{"compound": "low quartz (SiO2)", "system": "O vacancy (V(O)), charge +1, spin 1/2, about C1 symmetry, nucleus: O with 2 Si at 1.61 Å, 3.58 Å from the atom with the most spin", "method": "r2SCAN on HSE06 geometries", "remark": "this charge is never the stable one", "quadrupole coupling eQVzz/h of ¹⁷O [MHz]": -5.17, "net spin on the atom (in its Voronoi cell) [electrons]": 0.011}
{"compound": "atomic O adsorbed on Ru(10-15) precovered with 5.9 C2H5 per nm²", "system": "1.35 nm² cell", "method": "optB88-vdW//rev-vdW-DF2", "remark": "the same calculation in rev-vdW-DF2 missed its lab check on clean surfaces; the layer rearranges into a lower form than its reference; the search may have missed a lower arrangement of the layer", "formation energy (against H2O(g) and H2(g)) [eV]": -0.42, "change in adsorption energy from the clean surface (positive if weaker) [eV]": 0.41}
{"compound": "a-InGaZnO (In:Ga:Zn = 1:1:2)", "system": "In atom (neighbours O at 2.06, 2.10, 2.31 and 2.32 Å; H at 1.72 Å; nearest metal Zn at 3.08 Å; 1.72 Å from the defect) at an O vacancy holding one H (charge +1; as H on metal; the missing O was bonded to 2 In and 2 Zn; nearest metals In at 1.9 Å, Zn at 2.5 Å, In at 2.6 Å, Zn at 3.0 Å and Zn at 3.4 Å)", "method": "HSE06 ΔSCF on r2SCAN geometries", "remark": "not checked against measurements; a learned potential made the glass; without the cell's charged background, about 0.2 eV higher per unit of positive charge", "core-level In 3d binding-energy shift (relative to its element's mean in the defect-free film) [eV]": 0.23}
{"compound": "H_O (one H on an O site) in amorphous In-Ga-Zn oxide with In:Ga:Zn = 1:2:1", "method": "DFT (r2SCAN)", "remark": "a learned potential made the glass; not checked against measurements", "standard deviation over sites of the reaction energy per H of filling the vacancy from H2 gas (charge 0 when empty and +1 when filled, Fermi level at the conduction band minimum) [eV]": 0.30, "standard deviation over sites of the reaction energy per H of filling the vacancy from H2 gas (charge +2 when empty and +1 when filled, Fermi level at the conduction band minimum) [eV]": 0.53}
{"compound": "gas-phase dissociative electron attachment e⁻ + SiH3(dmae) → SiH3⁻ + dmae", "system": "dmae: 2-dimethylaminoethoxo", "method": "r2SCAN-D4//ωB97X-D3(BJ)", "remark": "not checked against measurements", "thermochemical threshold energy at 0 K [eV]": 2.91}
{"compound": "the aqueous cleavage of the Si-Ge bond of Si(GeH3)2F-GeH3 (a cluster model of SiGe) by F⁻", "system": "3 further explicit waters, etchant at 1 mol/L, associative path", "method": "B3LYP-D4/C-PCM", "remark": "this method missed its lab check; ωB97M-V's barriers for Ge and SiGe are far above those from measured etch rates", "Gibbs energy rise at 25 °C (between the two points that set ωB97M-V's barrier) [kJ/mol]": 80.5}
{"compound": "aqueous [Pd(C2H3N3)(OH)(H2O)2]⁺ ion", "system": "square planar, singlet, ligand bound by 1 ring N, protonated at ring N; ligand, in any protonation state: 1,2,4-triazole", "method": "B3LYP-D4/C-PCM with no outer waters", "highest harmonic wavenumber [cm-1]": 3788}
{"compound": "isolated slab with 6 metal-atom layers built from bulk P21/c ZrO2 in the (001) orientation", "system": "surface peroxide formed by adding 2 O to each face of the 27 Å² cell", "method": "PBEsol on r2SCAN+rVV10 geometries", "remark": "not checked against measurements", "surface energy (mean of both faces, relative to the crystal and free O2 at 0 K) [J/m²]": 1.7, "energy relative to the bulk monoclinic (P21/c) phase and free O2 at 0 K [meV per cation]": 480.9, "energy change from the bare film (per O added as a peroxide, taking up O2, negative if favorable) [eV]": 0.147, "magnitude of the difference between its faces' vacuum levels [eV]": 0.00}
{"compound": "gas-phase reaction WO(OiPr)4 → WO(OH)(OiPr)3 + propene", "method": "ωB97M-V//PBE0-D3(BJ)", "remark": "not checked against measurements", "activation enthalpy at 298 K (one step) [kJ/mol]": 218.0, "Gibbs energy of activation at 298 K and 1 bar (one step) [kJ/mol]": 217, "Gibbs energy of activation at 500 K and 1 bar (one step) [kJ/mol]": 217, "Gibbs energy of activation at 700 K and 1 bar (one step) [kJ/mol]": 216}
{"compound": "sphalerite-structure Ga0.75Sc0.25N:La (8.33 at.% of cations)", "system": "zero pressure, one Ga32Sc12La4N48 SQS", "method": "r2SCAN+rVV10", "volume per cation site [Å³]": 25.43}
{"compound": "amorphous InZnO_x (In/Zn = 1/2)", "system": "Zn atom (bonded to 4 O at 1.94 to 2.11 Å), defect-free, melt-quenched sample 2", "method": "LAK on r2SCAN geometries", "remark": "such values missed their lab check; a learned potential made the glass", "quadrupole coupling C_Q of ⁶⁷Zn [MHz]": 34.0}
{"compound": "α-Ge", "system": "Os at a substitutional site (Os(Ge)), at the measured lattice, charge 0, atom: Ge with 1 Os at 2.38 Å and 3 Ge at 2.47 Å, 2.4 Å from the defect", "method": "r2SCAN ΔSCF", "remark": "such values missed their lab check; one k-point can split like atoms by about 0.3 eV", "core-level Ge 2p binding-energy shift (relative to the perfect crystal) [eV]": -0.32, "initial-state part of the Ge 2p shift (relative to the perfect crystal) [eV]": -0.29, "final-state (screening) part of the Ge 2p shift (relative to the perfect crystal) [eV]": -0.03}
{"compound": "wurtzite AlN", "system": "N self-interstitial paired with a N self-interstitial (N(i)–N(i)), charge +2, atom: N with 2 N at 1.28 to 1.37 Å and 1 Al at 1.87 Å, part of the defect", "method": "HSE06 ΔSCF on r2SCAN geometries", "remark": "such values missed their lab check", "core-level N 1s binding-energy shift (relative to the perfect crystal) [eV]": 5.99}
{"compound": "interstitial H atom near the interface of a Si3N4 layer on Si(001)", "system": "0.5 Å into Si from interface 1, 1 N bond(s) at q = +1, 1 Si bond(s) at q = -1", "method": "DFT (r2SCAN)", "remark": "one site in one model; one charge is only metastable; the H stays a proton, with its electrons on the stack's own atoms; its depth differs with its charge; the same calculation in HSE06 missed its lab check", "transition level above valence band of Si (+1/0) [eV]": 0.83}
{"compound": "surface step CH2CH(CH2)O* + O* → CH2CH(CH)O* + OH* on the (111) face of molybdenum", "method": "harmonic transition-state theory on rev-vdW-DF2", "remark": "this method missed its lab check on barriers", "log10 of the forward rate constant in s⁻¹ (200 °C, per site at unit coverages)": 0.5, "log10 of the forward rate constant in s⁻¹ (300 °C, per site at unit coverages)": 2.7, "log10 of the forward rate constant in s⁻¹ (400 °C, per site at unit coverages)": 4.2, "log10 of the backward rate constant in s⁻¹ (300 °C, per site at unit coverages)": 5.8}
{"compound": "gaseous PtS2", "system": "name: platinum disulfide", "method": "r2SCAN-D4//ωB97X-D3(BJ)", "remark": "not checked against measurements; a ground state's spin is unsure", "adiabatic ionization energy (the cation is rearranged) [eV]": 9.80}